DD-PBE0 on HSE06 geometries gives a Sn substitutional on Si complexed with a N substitutional on O (Sn_Si–N_O) in alpha-quartz SiO₂ in No. 154 (charge 0, spin 1/2, about C1 symmetry, nucleus: Sn with 3 O at 1.91 to 1.92 Å and 1 N at 1.99 Å, part of the defect, 1.99 Å from the atom with the most spin) a net unpaired spin inside the atomic Voronoi polyhedron of -0.001 electrons.
HSE06 gives an interstitial F atom complexed with a vacancy (Fᵢ–V_Si) in c-Si (charge -1, spin 1, about C3v symmetry, nucleus: Si with 3 Si at 2.33 to 2.36 Å, with the most spin, mean of 3 alike) a net unpaired spin inside the atomic Voronoi polyhedron of 0.379 electrons, a spin-up minus spin-down s occupation in the atom's PAW sphere of 0.053 electrons and a net p-electron spin within the atom's projector augmented-wave sphere of 0.123 electrons.